Computed values

Formula & Space group & Functional & Result \\
\hline
Al$_2$InScN$_4$ & C2/m & HLE17 & hole conductivity effective mass (directional harmonic mean) 0.550 mₑ \\
Al5NPAs3 & Cm & DFT-HSE06 & volume 19.2 Å³/atom \\